Calculated properties

* Janus SnSSe, Sn_Se⁰ defect, calculated in a cell of 27 atoms: PBE+D3(BJ) average nearest-neighbor outward relaxation at the defect site 0.014 Å, max. displacement of host atoms 0.319 Å
* ilmenite-type lithium niobate in R3̄, Vac_O⁰ defect, calculated in a cell of 40 atoms: PBEsol average nearest-neighbor outward relaxation at the defect site 0.116 Å, max. displacement of host atoms 0.274 Å
* TaWMo2N4 in P2/m, neutral Mo vacancy (site 1 of 2), 32-atom cell: r2SCAN average nearest-neighbor outward relaxation at the defect site -0.004 Å, max. displacement of host atoms 0.108 Å
* In2GaAl2P5 in Cm, neutral P vacancy (next to 2 Al and 2 Ga), 30-atom cell: PBE average nearest-neighbor outward relaxation at the defect site -0.113 Å, max. displacement of host atoms 0.402 Å